According to r²SCAN+rVV10, MgCdTe2 (Pmc21, no. 26) has a bulk modulus of 40 GPa.

According to DFT (r2SCAN), WCoNi (Imm2, no. 44) has a 5d-projected electron count per W site in the occupied bands of 5.1, a barycentre of the filled part of the W 5d band referenced to the Fermi energy of -3.33 eV, a 3d-projected electron count per Co site in the occupied bands of 7.8, a barycentre of the filled part of the Co 3d band referenced to the Fermi energy of -2.49 eV, a 3d-projected electron count per Ni site in the occupied bands of 8.8 and a barycentre of the filled part of the Ni 3d band referenced to the Fermi energy of -2.34 eV.

According to DFT (r2SCAN), BaLaSi2 (Amm2, no. 38) has an E_f of -0.59 eV/atom.

At the DFT (r2SCAN) level, V3WFe2 (P4/mmm) shows an unscreened Drude plasma frequency ħω_p of 5.04 eV, a lowest-energy plasmon of 15.36 eV, a solar energy absorption of an opaque layer of 39 %, a T_lum (film thickness 10 nm) of 17 %, a spectral extent of optical hyperbolicity of 0.00 eV and an average interband contribution to Im(ε) in the 800–2500 nm range of 37.

According to DFT (r2SCAN), Sc3RhC4 (C2/m) has an interband imaginary permittivity ε″ at 0.5 eV of 9.2, an interband imaginary permittivity ε″ at 0.75 eV of 20, an interband imaginary permittivity ε″ at 1 eV of 24, an interband imaginary permittivity ε″ at 1.25 eV of 22, an interband imaginary permittivity ε″ at 1.5 eV of 17 and an interband imaginary permittivity ε″ at 2 eV of 18.

According to DFT (r2SCAN), Ca3La2Y2 (Cmmm) has a ΔE_hull of 63 meV per atom, an E_coh of 3.13 eV/atom and a density of 3.52 g/cm^3.

At the DFT (r2SCAN) level, VRh5Zn4 (P4/mmm) shows an average on-site plus induced spin moment μs per V of 0.87 μ_B.

At the r²SCAN+U level, YPu2F8 (C2/m, no. 12) shows a mean Y Bader volume of 12.3 Å^3, a mean Pu Bader volume of 20.2 Å^3 and a mean F Bader volume of 15.5 Å^3.

At the DFT (r2SCAN) level, Sc6ZnGa5 (Cmmm, no. 65) shows an unscreened Drude plasma frequency ħω_p of 3.30 eV, a smallest eigenvalue of the unscreened plasma frequency tensor of 3.06 eV, a lowest-energy plasmon of 14.20 eV, a solar energy absorption of an opaque layer of 43 %, a T_lum (film thickness 10 nm) of 19 % and a spectral extent of optical hyperbolicity of 0.00 eV.

According to DFT (r2SCAN), beta-YbPdSn has a zz component of the Pd electric-field-gradient tensor in its principal axis system of 7.06 ×10²¹ V/m², a (Vxx − Vyy)/Vzz at the Pd site of 0.25, a modulus of the palladium nuclear quadrupole coupling e²Qq/h of 113 MHz, a position of the highest-frequency peak in the palladium NQR spectrum of 33.4 MHz, a zz component of the Sn electric-field-gradient tensor in its principal axis system of 13.5 ×10²¹ V/m² and a (Vxx − Vyy)/Vzz at the Sn site of 0.20.

According to DFT (r2SCAN), Ca7Al3N2 (Cmmm, no. 65) has an E_f of -0.59 eV/atom.

At the DFT (r2SCAN) level, Na4Pt3RhO8 (C2/m, no. 12) shows a TCW of -16 K.